Q: What does r2SCAN give for an O atom (bonded to 1 In and 2 Ga; 3.24 Å from the defect) at an O vacancy (charge +2; the missing O was bonded to 2 In, 1 Ga and 1 Zn; nearest metals Ga at 1.6 Å, Zn at 1.9 Å, In at 2.5 Å, In at 2.7 Å and In at 3.3 Å) in amorphous In-Ga-Zn oxide (In:Ga:Zn = 2:1:2) (remark: such values missed their lab check; a learned potential made the glass; includes a lasting rearrangement of the glass)?
A: The ¹⁷O quadrupole coupling constant (C_Q) is 6.01 MHz and the asymmetry parameter of the nuclear quadrupole interaction is 0.41.